Relaxed structures from a DFT study of Zn at the coincidence interface of Mo(110) with Ti-terminated TiN(111)

They can include metastable forms and reference structures, such as a clean host or a free molecule. Learned potentials proposed many of the starting structures, and made any amorphous part.

A periodic cell (Mo83N39Ti52Zn), relaxed in r2SCAN with the first 40 atoms held:
175
Lattice="7.2762 2.5725 0 -1.819 12.8626 0 1.4082 1.3979 23.1221" pbc="T T T"
N 3.259 3.461 18.85
N 6.189 3.461 18.849
N 0.016 13.747 18.849
N 1.681 6.017 18.855
N 4.643 6.024 18.851
N 7.595 6.029 18.851
N 3.031 8.578 18.867
N 5.992 8.583 18.862
N 7.358 11.148 18.868
N 1.496 11.155 18.86
N 4.421 11.15 18.865
N 2.935 13.741 18.851
N 5.852 13.734 18.855
Ti 1.846 2.611 20.042
Ti 4.768 2.605 20.049
Ti 3.209 5.189 20.025
Ti 6.176 5.189 20.032
Ti 1.546 7.737 20.031
Ti 4.521 7.745 20.024
Ti 7.502 7.755 20.022
Ti 2.92 10.304 20.05
Ti 5.861 10.306 20.041
Ti -0.001 10.304 20.053
Ti 1.472 12.885 20.053
Ti 4.369 12.88 20.054
Ti 5.852 15.462 20.052
Mo 3.229 3.897 22.427
Mo 5.931 3.897 22.409
Mo 2.426 6.517 22.389
Mo 5.132 6.501 22.402
Mo 7.82 6.482 22.423
Mo 1.534 9.121 22.399
Mo 4.26 9.118 22.399
Mo 6.982 9.105 22.392
Mo 0.562 11.66 22.371
Mo 3.323 11.675 22.378
Mo 6.073 11.687 22.39
Mo -0.437 14.193 22.389
Mo 2.311 14.204 22.375
Mo 5.072 14.217 22.37
Mo 0.952 1.24 1.494
Mo 0.05 3.821 1.528
Mo 2.771 3.819 1.519
Mo 5.498 3.817 1.509
Mo 1.891 6.393 1.512
Mo 4.607 6.394 1.521
Mo 0.976 8.971 1.474
Mo 3.711 8.969 1.486
Mo 6.442 8.964 1.495
Mo 0.048 11.539 1.472
Mo 2.781 11.544 1.466
Mo 5.517 11.544 1.471
Mo 1.861 14.106 1.488
Mo 4.592 14.108 1.474
Mo 1.869 2.533 3.731
Mo 4.596 2.53 3.717
Mo 0.959 5.106 3.732
Mo 3.691 5.104 3.732
Mo 6.418 5.101 3.726
Mo 0.053 7.68 3.713
Mo 2.779 7.678 3.721
Mo 5.507 7.679 3.732
Mo -0.854 10.25 3.701
Mo 1.877 10.248 3.707
Mo 4.603 10.253 3.704
Mo 0.957 12.822 3.708
Mo 3.691 12.823 3.704
Mo 5.502 15.396 3.716
Mo 0.954 8.96 5.941
Mo 3.69 8.96 5.946
Mo 6.411 8.966 5.948
Mo 0.049 11.537 5.942
Mo 2.775 11.535 5.938
Mo 5.512 11.528 5.949
Mo 4.601 14.11 5.945
Mo 0.961 1.248 5.961
Mo 0.046 3.819 5.964
Mo 2.78 3.817 5.96
Mo 5.502 3.83 5.976
Mo 1.864 6.389 5.951
Mo 4.596 6.391 5.963
Mo 1.875 14.11 5.952
Mo 4.582 10.25 8.143
Mo -0.851 10.252 8.148
Mo 1.87 10.251 8.139
Mo 1.873 2.526 8.193
Mo 4.61 2.533 8.187
Mo 0.923 5.078 8.161
Mo 3.644 5.116 8.218
Mo 6.413 5.098 8.206
Mo 0.056 7.65 8.202
Mo 2.757 7.683 8.171
Mo 5.482 7.676 8.188
Mo 0.97 12.831 8.17
Mo 3.702 12.828 8.16
Mo 5.519 15.4 8.181
Mo 1.01 1.274 10.409
Mo 2.789 3.792 10.393
Mo 5.543 3.84 10.411
Mo 4.543 6.341 10.393
Mo 7.316 6.42 10.408
Mo 3.567 8.889 10.397
Mo 6.286 8.929 10.387
Mo 0.859 8.975 10.407
Mo 5.457 11.534 10.38
Mo 0.107 11.582 10.361
Mo 2.794 11.556 10.355
Mo 1.949 14.137 10.395
Mo 4.677 14.146 10.38
Zn 1.772 6.323 10.451
Ti 1.814 2.604 12.72
Ti 4.709 2.592 12.726
Ti 3.281 5.175 12.712
Ti 6.191 5.173 12.726
Ti 1.706 7.763 12.746
Ti 4.681 7.752 12.746
Ti 0.044 10.296 12.75
Ti 1.424 12.874 12.734
Ti 4.363 12.869 12.746
Ti 5.788 15.452 12.727
Ti 0.329 5.181 12.753
Ti 3.034 10.301 12.756
Ti 6.016 10.314 12.762
N 3.26 1.738 13.928
N 1.778 4.325 13.919
N 4.7 4.323 13.919
N 7.618 4.318 13.924
N 0.233 6.907 13.91
N 3.189 6.908 13.902
N 6.127 6.901 13.915
N 1.581 9.458 13.921
N 4.548 9.47 13.917
N 0.012 12.021 13.931
N 2.948 12.021 13.928
N 5.899 12.03 13.931
N 4.361 14.596 13.931
Ti 3.224 3.465 15.122
Ti 6.154 3.456 15.126
Ti 1.709 6.049 15.121
Ti 4.64 6.044 15.12
Ti 7.574 6.04 15.128
Ti 0.145 8.602 15.135
Ti 3.094 8.61 15.133
Ti 6.045 8.617 15.131
Ti 1.517 11.171 15.131
Ti 4.467 11.171 15.138
Ti -0.018 13.745 15.122
Ti 2.913 13.739 15.125
Ti 5.85 13.74 15.128
N 1.795 2.598 16.384
N 4.721 2.598 16.386
N 3.2 5.172 16.378
N 6.138 5.171 16.381
N 1.633 7.739 16.388
N 4.584 7.742 16.386
N 7.535 7.743 16.381
N 0.069 10.311 16.398
N 3.011 10.311 16.396
N 5.958 10.314 16.397
N 1.479 12.884 16.393
N 4.409 12.884 16.397
N 5.828 15.459 16.391
Ti 1.748 4.311 17.646
Ti 4.694 4.315 17.649
Ti 3.122 6.873 17.642
Ti 6.075 6.88 17.643
Ti 1.564 9.438 17.648
Ti 4.503 9.438 17.648
Ti 7.449 9.441 17.643
Ti 7.633 4.315 17.654
Ti 0.048 12.021 17.652
Ti 2.975 12.015 17.651
Ti 5.905 12.014 17.652
Ti 1.471 14.602 17.655
Ti 4.398 14.599 17.654

A periodic cell (Mo83N39Ti52Zn), relaxed in r2SCAN with the first 40 atoms held:
175
Lattice="7.2762 2.5725 0 -1.819 12.8626 0 1.4082 1.3979 23.1221" pbc="T T T"
N 3.259 3.461 18.85
N 6.189 3.461 18.849
N 0.016 13.747 18.849
N 1.681 6.017 18.855
N 4.643 6.024 18.851
N 7.595 6.029 18.851
N 3.031 8.578 18.867
N 5.992 8.583 18.862
N 7.358 11.148 18.868
N 1.496 11.155 18.86
N 4.421 11.15 18.865
N 2.935 13.741 18.851
N 5.852 13.734 18.855
Ti 1.846 2.611 20.042
Ti 4.768 2.605 20.049
Ti 3.209 5.189 20.025
Ti 6.176 5.189 20.032
Ti 1.546 7.737 20.031
Ti 4.521 7.745 20.024
Ti 7.502 7.755 20.022
Ti 2.92 10.304 20.05
Ti 5.861 10.306 20.041
Ti -0.001 10.304 20.053
Ti 1.472 12.885 20.053
Ti 4.369 12.88 20.054
Ti 5.852 15.462 20.052
Mo 3.229 3.897 22.427
Mo 5.931 3.897 22.409
Mo 2.426 6.517 22.389
Mo 5.132 6.501 22.402
Mo 7.82 6.482 22.423
Mo 1.534 9.121 22.399
Mo 4.26 9.118 22.399
Mo 6.982 9.105 22.392
Mo 0.562 11.66 22.371
Mo 3.323 11.675 22.378
Mo 6.073 11.687 22.39
Mo -0.437 14.193 22.389
Mo 2.311 14.204 22.375
Mo 5.072 14.217 22.37
Mo 0.96 1.245 1.499
Mo 0.062 3.826 1.524
Mo 2.782 3.823 1.521
Mo 5.506 3.822 1.505
Mo 1.901 6.398 1.509
Mo 4.62 6.4 1.526
Mo 0.985 8.978 1.477
Mo 3.719 8.975 1.482
Mo 6.451 8.973 1.496
Mo 0.059 11.545 1.468
Mo 2.791 11.549 1.469
Mo 5.525 11.553 1.468
Mo 1.872 14.11 1.486
Mo 4.602 14.114 1.478
Mo 1.889 2.541 3.725
Mo 4.616 2.538 3.726
Mo 0.977 5.115 3.73
Mo 3.71 5.113 3.731
Mo 6.441 5.111 3.733
Mo 0.07 7.687 3.708
Mo 2.794 7.692 3.722
Mo 5.523 7.689 3.722
Mo -0.839 10.26 3.708
Mo 1.892 10.261 3.706
Mo 4.62 10.26 3.708
Mo 0.975 12.832 3.712
Mo 3.708 12.832 3.707
Mo 5.523 15.405 3.712
Mo 0.982 8.982 5.941
Mo 3.718 8.98 5.945
Mo 0.077 11.552 5.949
Mo 2.805 11.553 5.936
Mo 5.535 11.55 5.934
Mo 4.63 14.123 5.95
Mo 0.997 1.248 5.976
Mo 0.072 3.831 5.959
Mo 2.801 3.831 5.965
Mo 5.535 3.83 5.967
Mo 1.894 6.406 5.953
Mo 4.621 6.405 5.958
Mo 6.435 8.986 5.961
Mo 1.897 14.125 5.952
Mo 0.067 7.688 8.146
Mo 1.903 10.253 8.145
Mo 3.757 12.872 8.135
Mo 1.899 2.545 8.191
Mo 4.64 2.554 8.192
Mo 0.972 5.114 8.186
Mo 3.709 5.114 8.193
Mo 6.444 5.115 8.195
Mo 2.789 7.689 8.163
Mo 5.521 7.689 8.173
Mo -0.811 10.266 8.167
Mo 4.593 10.292 8.186
Mo 1.046 12.824 8.21
Mo 5.557 15.416 8.195
Mo 1.031 1.261 10.41
Mo 2.782 3.821 10.406
Mo 5.554 3.832 10.413
Mo 1.831 6.369 10.384
Mo 4.567 6.36 10.387
Mo 7.307 6.377 10.399
Mo 3.691 8.941 10.397
Mo 0.994 9.01 10.391
Mo 6.401 8.955 10.387
Mo 0.151 11.595 10.376
Zn 2.882 11.629 10.4
Mo 5.598 11.57 10.369
Mo 4.693 14.123 10.394
Mo 1.956 14.178 10.382
Ti 1.804 2.599 12.726
Ti 4.702 2.589 12.72
Ti 0.34 5.176 12.735
Ti 3.272 5.175 12.729
Ti 6.182 5.173 12.727
Ti 4.664 7.745 12.742
Ti 3.002 10.277 12.737
Ti 1.401 12.883 12.704
Ti 5.784 15.458 12.731
Ti 1.694 7.739 12.756
Ti 0.024 10.293 12.76
Ti 5.986 10.304 12.759
Ti 4.371 12.878 12.754
N 3.253 1.734 13.922
N 1.773 4.327 13.917
N 4.696 4.319 13.921
N 7.611 4.315 13.929
N 0.217 6.899 13.918
N 3.173 6.903 13.911
N 6.116 6.904 13.913
N 1.567 9.461 13.923
N 4.522 9.468 13.916
N 0.006 12.022 13.931
N 2.934 12.023 13.886
N 5.887 12.025 13.94
N 4.359 14.592 13.931
Ti 3.222 3.462 15.127
Ti 6.145 3.454 15.127
Ti 1.699 6.043 15.133
Ti 4.635 6.042 15.129
Ti 7.569 6.038 15.129
Ti 0.134 8.604 15.138
Ti 3.082 8.609 15.135
Ti 6.029 8.615 15.134
Ti 1.518 11.174 15.119
Ti 4.45 11.173 15.125
Ti -0.021 13.744 15.123
Ti 2.906 13.733 15.114
Ti 5.846 13.739 15.134
N 1.791 2.598 16.384
N 4.718 2.595 16.386
N 3.196 5.167 16.382
N 6.134 5.169 16.381
N 1.626 7.741 16.391
N 4.578 7.741 16.385
N 7.525 7.742 16.382
N 0.066 10.312 16.396
N 3.003 10.312 16.393
N 5.951 10.313 16.392
N 1.475 12.883 16.391
N 4.403 12.883 16.392
N 5.825 15.458 16.39
Ti 1.748 4.31 17.647
Ti 3.121 6.873 17.641
Ti 6.074 6.879 17.645
Ti 1.56 9.438 17.649
Ti 4.501 9.438 17.644
Ti 7.447 9.439 17.645
Ti 2.974 12.017 17.649
Ti 5.901 12.01 17.65
Ti 4.692 4.314 17.652
Ti 7.631 4.314 17.654
Ti 0.047 12.02 17.651
Ti 1.47 14.602 17.652
Ti 4.396 14.597 17.654

A periodic cell (Mo83N39Ti52Zn), relaxed in r2SCAN with the first 40 atoms held:
175
Lattice="7.2762 2.5725 0 -1.819 12.8626 0 1.4082 1.3979 23.1221" pbc="T T T"
N 3.259 3.461 18.85
N 6.189 3.461 18.849
N 0.016 13.747 18.849
N 1.681 6.017 18.855
N 4.643 6.024 18.851
N 7.595 6.029 18.851
N 3.031 8.578 18.867
N 5.992 8.583 18.862
N 7.358 11.148 18.868
N 1.496 11.155 18.86
N 4.421 11.15 18.865
N 2.935 13.741 18.851
N 5.852 13.734 18.855
Ti 1.846 2.611 20.042
Ti 4.768 2.605 20.049
Ti 3.209 5.189 20.025
Ti 6.176 5.189 20.032
Ti 1.546 7.737 20.031
Ti 4.521 7.745 20.024
Ti 7.502 7.755 20.022
Ti 2.92 10.304 20.05
Ti 5.861 10.306 20.041
Ti -0.001 10.304 20.053
Ti 1.472 12.885 20.053
Ti 4.369 12.88 20.054
Ti 5.852 15.462 20.052
Mo 3.229 3.897 22.427
Mo 5.931 3.897 22.409
Mo 2.426 6.517 22.389
Mo 5.132 6.501 22.402
Mo 7.82 6.482 22.423
Mo 1.534 9.121 22.399
Mo 4.26 9.118 22.399
Mo 6.982 9.105 22.392
Mo 0.562 11.66 22.371
Mo 3.323 11.675 22.378
Mo 6.073 11.687 22.39
Mo -0.437 14.193 22.389
Mo 2.311 14.204 22.375
Mo 5.072 14.217 22.37
Mo 0.957 1.243 1.498
Mo 0.055 3.822 1.524
Mo 2.776 3.821 1.521
Mo 5.502 3.818 1.506
Mo 1.897 6.391 1.51
Mo 4.616 6.395 1.524
Mo 0.981 8.971 1.476
Mo 3.716 8.969 1.482
Mo 6.447 8.967 1.498
Mo 0.053 11.541 1.468
Mo 2.787 11.544 1.47
Mo 5.522 11.547 1.467
Mo 1.868 14.105 1.483
Mo 4.596 14.111 1.478
Mo 1.879 2.53 3.722
Mo 4.605 2.535 3.724
Mo 0.972 5.107 3.736
Mo 3.701 5.105 3.734
Mo 6.43 5.104 3.731
Mo 0.064 7.683 3.708
Mo 2.79 7.681 3.718
Mo 5.518 7.679 3.726
Mo -0.844 10.251 3.702
Mo 1.886 10.252 3.702
Mo 4.616 10.25 3.711
Mo 0.966 12.825 3.709
Mo 3.699 12.823 3.702
Mo 5.513 15.394 3.711
Mo 3.7 8.962 5.943
Mo 0.066 11.54 5.94
Mo 2.79 11.54 5.938
Mo 5.519 11.537 5.938
Mo 4.619 14.113 5.947
Mo 0.973 1.259 5.97
Mo 0.066 3.821 5.966
Mo 2.792 3.821 5.966
Mo 5.527 3.819 5.959
Mo 1.877 6.395 5.953
Mo 4.607 6.391 5.954
Mo 0.981 8.956 5.951
Mo 6.433 8.962 5.951
Mo 1.889 14.114 5.954
Mo -0.827 10.255 8.149
Mo 1.891 10.252 8.142
Mo 4.607 10.252 8.139
Mo 1.893 2.528 8.203
Mo 4.626 2.534 8.188
Mo 0.961 5.104 8.196
Mo 3.679 5.082 8.164
Mo 6.403 5.119 8.22
Mo 0.047 7.679 8.155
Mo 2.8 7.653 8.211
Mo 5.51 7.686 8.173
Mo 0.992 12.832 8.171
Mo 3.719 12.831 8.161
Mo 5.541 15.4 8.18
Mo 1.052 1.282 10.41
Mo 5.577 3.805 10.4
Mo 2.823 3.866 10.414
Zn 4.552 6.326 10.447
Mo 1.776 6.361 10.393
Mo 7.322 6.352 10.396
Mo 0.905 8.946 10.396
Mo 6.31 8.877 10.388
Mo 3.606 8.961 10.408
Mo 5.505 11.541 10.371
Mo 0.138 11.576 10.363
Mo 2.827 11.579 10.355
Mo 1.964 14.149 10.4
Mo 4.706 14.146 10.379
Ti 1.815 2.598 12.725
Ti 4.712 2.603 12.72
Ti 0.337 5.18 12.733
Ti 6.19 5.176 12.715
Ti 4.652 7.768 12.738
Ti 1.424 12.877 12.732
Ti 4.356 12.87 12.742
Ti 5.79 15.452 12.728
Ti 3.25 5.181 12.754
Ti 1.694 7.754 12.767
Ti 0.037 10.296 12.755
Ti 3.01 10.301 12.752
Ti 6.007 10.309 12.751
N 3.258 1.741 13.927
N 1.776 4.327 13.916
N 4.698 4.322 13.922
N 7.616 4.319 13.924
N 0.224 6.901 13.915
N 3.175 6.911 13.906
N 6.12 6.909 13.904
N 1.571 9.466 13.931
N 4.536 9.464 13.915
N 0.009 12.023 13.931
N 2.944 12.024 13.93
N 5.889 12.025 13.928
N 4.36 14.597 13.929
Ti 3.223 3.463 15.128
Ti 6.146 3.461 15.121
Ti 1.705 6.045 15.129
Ti 4.64 6.049 15.121
Ti 7.571 6.043 15.121
Ti 0.135 8.605 15.142
Ti 3.088 8.605 15.133
Ti 6.036 8.616 15.131
Ti 1.513 11.17 15.131
Ti 4.459 11.174 15.134
Ti -0.018 13.743 15.126
Ti 2.91 13.743 15.122
Ti 5.845 13.741 15.127
N 1.791 2.599 16.383
N 4.721 2.598 16.387
N 3.199 5.172 16.381
N 6.135 5.173 16.378
N 1.628 7.742 16.394
N 4.58 7.741 16.384
N 7.529 7.743 16.384
N 0.065 10.312 16.398
N 3.007 10.312 16.397
N 5.954 10.312 16.394
N 1.477 12.886 16.394
N 4.407 12.883 16.395
N 5.826 15.46 16.389
Ti 1.747 4.312 17.647
Ti 3.121 6.875 17.643
Ti 6.073 6.878 17.643
Ti 4.502 9.438 17.645
Ti 7.447 9.441 17.645
Ti 4.692 4.314 17.65
Ti 7.631 4.316 17.652
Ti 1.562 9.44 17.651
Ti 0.047 12.021 17.652
Ti 2.974 12.017 17.652
Ti 5.904 12.012 17.651
Ti 1.47 14.604 17.654
Ti 4.398 14.598 17.653

A periodic cell (Mo83N39Ti52Zn), relaxed in r2SCAN with the first 40 atoms held:
175
Lattice="7.2762 2.5725 0 -1.819 12.8626 0 1.4082 1.3979 23.1221" pbc="T T T"
N 3.259 3.461 18.85
N 6.189 3.461 18.849
N 0.016 13.747 18.849
N 1.681 6.017 18.855
N 4.643 6.024 18.851
N 7.595 6.029 18.851
N 3.031 8.578 18.867
N 5.992 8.583 18.862
N 7.358 11.148 18.868
N 1.496 11.155 18.86
N 4.421 11.15 18.865
N 2.935 13.741 18.851
N 5.852 13.734 18.855
Ti 1.846 2.611 20.042
Ti 4.768 2.605 20.049
Ti 3.209 5.189 20.025
Ti 6.176 5.189 20.032
Ti 1.546 7.737 20.031
Ti 4.521 7.745 20.024
Ti 7.502 7.755 20.022
Ti 2.92 10.304 20.05
Ti 5.861 10.306 20.041
Ti -0.001 10.304 20.053
Ti 1.472 12.885 20.053
Ti 4.369 12.88 20.054
Ti 5.852 15.462 20.052
Mo 3.229 3.897 22.427
Mo 5.931 3.897 22.409
Mo 2.426 6.517 22.389
Mo 5.132 6.501 22.402
Mo 7.82 6.482 22.423
Mo 1.534 9.121 22.399
Mo 4.26 9.118 22.399
Mo 6.982 9.105 22.392
Mo 0.562 11.66 22.371
Mo 3.323 11.675 22.378
Mo 6.073 11.687 22.39
Mo -0.437 14.193 22.389
Mo 2.311 14.204 22.375
Mo 5.072 14.217 22.37
Mo 0.952 1.245 1.497
Mo 0.053 3.823 1.528
Mo 2.772 3.824 1.517
Mo 5.497 3.819 1.509
Mo 1.891 6.398 1.514
Mo 4.61 6.397 1.521
Mo 0.976 8.976 1.474
Mo 3.711 8.974 1.484
Mo 6.443 8.97 1.493
Mo 0.048 11.544 1.47
Mo 2.781 11.549 1.466
Mo 5.516 11.55 1.472
Mo 1.863 14.108 1.487
Mo 4.594 14.112 1.473
Mo 1.874 2.536 3.731
Mo 4.601 2.54 3.717
Mo 0.962 5.114 3.728
Mo 3.695 5.111 3.733
Mo 6.423 5.112 3.728
Mo 0.05 7.689 3.717
Mo 2.778 7.688 3.718
Mo 5.506 7.688 3.726
Mo -0.855 10.259 3.704
Mo 1.876 10.258 3.704
Mo 4.604 10.257 3.703
Mo 0.96 12.83 3.711
Mo 3.69 12.83 3.711
Mo 5.505 15.402 3.716
Mo 0.963 8.979 5.941
Mo 0.054 11.55 5.939
Mo 2.783 11.546 5.935
Mo 5.503 11.552 5.94
Mo 0.961 1.259 5.957
Mo 0.047 3.829 5.962
Mo 2.779 3.828 5.965
Mo 5.516 3.818 5.978
Mo 1.869 6.403 5.955
Mo 4.596 6.401 5.955
Mo 3.681 8.984 5.957
Mo 6.418 8.977 5.95
Mo 1.876 14.121 5.954
Mo 4.602 14.121 5.952
Mo -0.856 10.249 8.148
Mo 4.588 10.258 8.145
Mo 0.995 12.868 8.139
Mo 1.875 2.547 8.193
Mo 4.611 2.55 8.198
Mo 0.945 5.112 8.188
Mo 3.679 5.112 8.192
Mo 6.411 5.114 8.191
Mo 0.034 7.688 8.154
Mo 2.76 7.689 8.164
Mo 5.485 7.687 8.178
Mo 1.84 10.291 8.189
Mo 3.703 12.837 8.174
Mo 5.556 15.392 8.216
Mo 0.983 1.302 10.39
Mo 2.762 3.816 10.409
Mo 5.511 3.82 10.411
Mo 1.801 6.355 10.383
Mo 4.531 6.368 10.39
Mo 7.272 6.38 10.398
Mo 0.931 8.948 10.397
Mo 6.347 8.944 10.388
Mo 3.641 8.963 10.396
Zn 0.117 11.629 10.401
Mo 2.843 11.574 10.367
Mo 5.525 11.594 10.377
Mo 1.909 14.107 10.403
Mo 4.655 14.165 10.383
Ti 1.804 2.588 12.718
Ti 4.703 2.595 12.727
Ti 0.349 5.172 12.733
Ti 3.273 5.172 12.728
Ti 6.179 5.171 12.725
Ti 4.678 7.744 12.744
Ti 0.059 10.272 12.738
Ti 4.367 12.868 12.747
Ti 5.775 15.455 12.706
Ti 1.713 7.739 12.752
Ti 3.035 10.293 12.767
Ti 6.012 10.301 12.757
Ti 1.452 12.879 12.752
N 3.264 1.73 13.928
N 1.778 4.321 13.917
N 4.697 4.316 13.924
N 7.616 4.309 13.919
N 0.232 6.898 13.914
N 3.183 6.901 13.913
N 6.126 6.899 13.914
N 1.579 9.46 13.925
N 4.546 9.464 13.924
N 0.011 12.018 13.887
N 2.957 12.022 13.94
N 5.906 12.027 13.924
N 4.363 14.593 13.929
Ti 3.223 3.454 15.126
Ti 6.154 3.455 15.123
Ti 1.704 6.04 15.132
Ti 4.642 6.038 15.13
Ti 7.575 6.034 15.128
Ti 0.142 8.603 15.135
Ti 3.092 8.608 15.139
Ti 6.04 8.613 15.135
Ti 1.516 11.169 15.125
Ti 4.472 11.173 15.136
Ti -0.017 13.733 15.114
Ti 2.92 13.738 15.133
Ti 5.865 13.743 15.115
N 1.793 2.595 16.383
N 4.722 2.596 16.387
N 3.2 5.166 16.38
N 6.138 5.168 16.382
N 1.633 7.739 16.39
N 4.583 7.739 16.386
N 7.533 7.737 16.383
N 0.069 10.311 16.394
N 3.012 10.312 16.395
N 5.96 10.312 16.395
N 1.479 12.883 16.39
N 4.413 12.884 16.395
N 5.829 15.456 16.389
Ti 1.749 4.311 17.649
Ti 3.124 6.873 17.644
Ti 6.076 6.878 17.643
Ti 1.564 9.437 17.647
Ti 4.504 9.436 17.647
Ti 7.45 9.44 17.643
Ti 5.905 12.013 17.65
Ti 4.694 4.313 17.651
Ti 7.634 4.313 17.651
Ti 0.049 12.021 17.65
Ti 2.974 12.014 17.652
Ti 1.47 14.601 17.655
Ti 4.399 14.597 17.652

A periodic cell (Mo83N39Ti52Zn), relaxed in r2SCAN with the first 40 atoms held:
175
Lattice="7.2762 2.5725 0 -1.819 12.8626 0 1.4082 1.3979 23.1221" pbc="T T T"
N 3.259 3.461 18.85
N 6.189 3.461 18.849
N 0.016 13.747 18.849
N 1.681 6.017 18.855
N 4.643 6.024 18.851
N 7.595 6.029 18.851
N 3.031 8.578 18.867
N 5.992 8.583 18.862
N 7.358 11.148 18.868
N 1.496 11.155 18.86
N 4.421 11.15 18.865
N 2.935 13.741 18.851
N 5.852 13.734 18.855
Ti 1.846 2.611 20.042
Ti 4.768 2.605 20.049
Ti 3.209 5.189 20.025
Ti 6.176 5.189 20.032
Ti 1.546 7.737 20.031
Ti 4.521 7.745 20.024
Ti 7.502 7.755 20.022
Ti 2.92 10.304 20.05
Ti 5.861 10.306 20.041
Ti -0.001 10.304 20.053
Ti 1.472 12.885 20.053
Ti 4.369 12.88 20.054
Ti 5.852 15.462 20.052
Mo 3.229 3.897 22.427
Mo 5.931 3.897 22.409
Mo 2.426 6.517 22.389
Mo 5.132 6.501 22.402
Mo 7.82 6.482 22.423
Mo 1.534 9.121 22.399
Mo 4.26 9.118 22.399
Mo 6.982 9.105 22.392
Mo 0.562 11.66 22.371
Mo 3.323 11.675 22.378
Mo 6.073 11.687 22.39
Mo -0.437 14.193 22.389
Mo 2.311 14.204 22.375
Mo 5.072 14.217 22.37
Mo 0.944 1.241 1.499
Mo 0.045 3.819 1.526
Mo 2.767 3.818 1.521
Mo 5.492 3.814 1.505
Mo 1.882 6.392 1.509
Mo 4.603 6.393 1.525
Mo 0.972 8.971 1.478
Mo 3.705 8.966 1.482
Mo 6.436 8.966 1.497
Mo 0.042 11.54 1.467
Mo 2.776 11.542 1.468
Mo 5.512 11.544 1.469
Mo 1.856 14.102 1.484
Mo 4.587 14.106 1.478
Mo 1.861 2.527 3.724
Mo 4.586 2.531 3.723
Mo 0.95 5.104 3.731
Mo 3.679 5.1 3.727
Mo 6.409 5.104 3.734
Mo 0.043 7.677 3.715
Mo 2.77 7.678 3.726
Mo 5.495 7.678 3.727
Mo -0.862 10.247 3.705
Mo 1.865 10.251 3.701
Mo 4.593 10.251 3.709
Mo 0.95 12.821 3.709
Mo 3.681 12.821 3.702
Mo 5.493 15.393 3.715
Mo 0.945 8.959 5.941
Mo 3.669 8.964 5.943
Mo 6.399 8.96 5.946
Mo 0.033 11.533 5.942
Mo 2.769 11.527 5.95
Mo 5.486 11.531 5.941
Mo 4.586 14.106 5.948
Mo 0.949 1.245 5.959
Mo 0.035 3.815 5.959
Mo 2.756 3.827 5.977
Mo 5.491 3.818 5.966
Mo 1.853 6.39 5.959
Mo 4.579 6.39 5.96
Mo 1.859 14.107 5.951
Mo 1.845 10.249 8.137
Mo -0.867 10.251 8.147
Mo 1.859 2.528 8.192
Mo 4.589 2.532 8.19
Mo 0.887 5.114 8.212
Mo 3.657 5.097 8.205
Mo 6.395 5.093 8.194
Mo 5.447 7.647 8.155
Mo 0.009 7.68 8.165
Mo 2.73 7.675 8.176
Mo 4.594 10.219 8.192
Mo 0.954 12.829 8.169
Mo 3.679 12.825 8.157
Mo 5.499 15.4 8.181
Mo 0.999 1.261 10.405
Mo 2.757 3.826 10.408
Mo 5.507 3.832 10.412
Mo 1.773 6.334 10.391
Mo 4.541 6.403 10.4
Mo 7.282 6.351 10.383
Mo 0.826 8.899 10.402
Mo 3.523 8.93 10.383
Zn 6.276 8.898 10.45
Mo 0.082 11.565 10.356
Mo 2.747 11.55 10.36
Mo 5.407 11.562 10.393
Mo 1.924 14.139 10.395
Mo 4.65 14.151 10.377
Ti 1.812 2.594 12.725
Ti 4.707 2.592 12.726
Ti 0.365 5.17 12.711
Ti 3.285 5.175 12.728
Ti 6.19 5.178 12.72
Ti 1.43 12.871 12.735
Ti 4.368 12.87 12.744
Ti 5.787 15.449 12.729
Ti 1.738 7.752 12.761
Ti 4.673 7.751 12.754
Ti 0.065 10.297 12.756
Ti 3.054 10.303 12.756
Ti 6.029 10.328 12.754
N 3.261 1.736 13.929
N 1.782 4.327 13.914
N 4.703 4.322 13.922
N 7.62 4.314 13.926
N 0.251 6.905 13.9
N 3.196 6.901 13.916
N 6.131 6.9 13.915
N 1.594 9.466 13.922
N 4.561 9.474 13.914
N 0.017 12.019 13.93
N 2.957 12.024 13.93
N 5.908 12.025 13.927
N 4.364 14.593 13.932
Ti 3.23 3.461 15.128
Ti 6.153 3.458 15.124
Ti 1.705 6.043 15.12
Ti 4.647 6.043 15.129
Ti 7.578 6.04 15.123
Ti 0.151 8.603 15.136
Ti 3.107 8.615 15.134
Ti 6.051 8.62 15.122
Ti 1.526 11.167 15.133
Ti 4.476 11.173 15.134
Ti -0.014 13.74 15.124
Ti 2.917 13.74 15.126
Ti 5.855 13.74 15.129
N 1.795 2.598 16.383
N 4.723 2.597 16.388
N 3.203 5.17 16.38
N 6.142 5.17 16.382
N 1.64 7.741 16.389
N 4.591 7.742 16.384
N 7.536 7.743 16.378
N 0.073 10.311 16.397
N 3.016 10.313 16.399
N 5.964 10.311 16.392
N 1.481 12.885 16.394
N 4.412 12.883 16.397
N 5.831 15.457 16.39
Ti 1.75 4.312 17.645
Ti 3.124 6.874 17.642
Ti 6.077 6.879 17.642
Ti 1.565 9.439 17.65
Ti 4.506 9.437 17.645
Ti 7.45 9.44 17.643
Ti 5.908 12.012 17.65
Ti 4.696 4.313 17.652
Ti 7.634 4.314 17.654
Ti 0.05 12.02 17.653
Ti 2.977 12.017 17.652
Ti 1.47 14.603 17.655
Ti 4.399 14.598 17.653
